DFT results

rhombohedral FeF3 (space group R-3c), start: r²SCAN by DFT (r2SCAN) => band gap of the r2SCAN run from which G0W0 starts 2.97 eV
chromium(II) orthosilicate (space group Fddd, No. 70) by DFT (r2SCAN) => band gap of the r2SCAN run from which G0W0 starts 2.26 eV
tavorite-type iron fluorosulfate (space group C2/c, No. 15), start: r²SCAN by DFT (r2SCAN) => band gap of the r2SCAN run from which G0W0 starts 1.95 eV
CoCrO4 (space group Cmcm), start: r²SCAN by DFT (r2SCAN) => band gap of the r2SCAN run from which G0W0 starts 0.90 eV
ilmenite MnCoO3, start: r²SCAN by DFT (r2SCAN) => band gap of the r2SCAN run from which G0W0 starts 0.68 eV
rosiaite-type manganese antimonate, start: r²SCAN by DFT (r2SCAN) => band gap of the r2SCAN run from which G0W0 starts 1.47 eV
NiCoMn2O6 (space group R3), start: r²SCAN by DFT (r2SCAN) => band gap of the r2SCAN run from which G0W0 starts 1.02 eV
ilmenite-type MnNiO3, start: r²SCAN by DFT (r2SCAN) => band gap of the r2SCAN run from which G0W0 starts 1.73 eV
CoCrF6 (space group P-1), start: r²SCAN by DFT (r2SCAN) => band gap of the r2SCAN run from which G0W0 starts 0.42 eV
MnSr2O4 (space group I4/mmm, No. 139), start: r²SCAN by DFT (r2SCAN) => band gap of the r2SCAN run from which G0W0 starts 1.11 eV
iron(III) phosphate (space group I-4, No. 82), start: r²SCAN by DFT (r2SCAN) => band gap of the r2SCAN run from which G0W0 starts 2.63 eV
VCrO3 (space group R32, No. 155), start: r²SCAN by DFT (r2SCAN) => band gap of the r2SCAN run from which G0W0 starts 0.49 eV
manganese dioxide (space group I4/m, No. 87), start: r²SCAN by DFT (r2SCAN) => band gap of the r2SCAN run from which G0W0 starts 1.42 eV
rutile ferrous fluoride, start: r²SCAN by DFT (r2SCAN) => band gap of the r2SCAN run from which G0W0 starts 1.27 eV
FeMn2LiF8 (space group P-1, No. 2), start: r²SCAN by DFT (r2SCAN) => band gap of the r2SCAN run from which G0W0 starts 0.58 eV
MnAgF3 (space group R-3c, No. 167), start: r²SCAN by DFT (r2SCAN) => band gap of the r2SCAN run from which G0W0 starts 0.88 eV